Q: What does HSE06 give for a Si atom (bonded to 2 O at 1.61 to 1.62 Å, 1 Si at 2.31 Å and 1 Ge at 2.38 Å; bonded to the added O; 0.9 Å into the Si0.75Ge0.25 from the interface) at interstitial O (charge 0; 0.3 Å into the Si0.75Ge0.25 from the interface) in a stack of SiO2-capped Si0.75Ge0.25(110) pseudomorphically strained to silicon (remark: one small model of the interface)?
A: The intrinsic-atomic-orbital (IAO) charge of Si (ground state) is 1.05 e.

Task: estimate the HSE06 result for a Si atom (bonded to 1 H at 1.49 Å and 3 Si at 2.36 to 2.39 Å; bonded to the added H; 2.5 Å into the Si from the interface) at a regular Si-Si bond with added 2 H (charge 0; 1.3 Å into the Si from the interface) in a stack of Si(001)–SiO2 interface model 2 (remark: one small model of the interface; atoms move off their sites; the named bond stays whole, and another breaks).
Answer: intrinsic-atomic-orbital (IAO) charge of Si (ground state) 0.07 e

Task: estimate the HSE06 result for a Si atom (bonded to 4 N at 1.71 to 1.82 Å; 5.6 Å into the amorphous Si3N4 from the interface) in a stack of amorphous Al2O3 film on amorphous Si3N4 (remark: one small model of the interface).
Answer: intrinsic-atomic-orbital (IAO) charge of Si (ground state) 1.50 e

Task: estimate the HSE06 result for a Si atom (bonded to 4 O at 1.60 to 1.62 Å; 6.0 Å into the amorphous SiO2 from the interface) in a stack of SiO2 on strain-relaxed Si0.5Ge0.5(001) (remark: one small model of the interface; the alloy is an ordered stand-in).
Answer: intrinsic-atomic-orbital (IAO) charge of Si (ground state) 1.84 e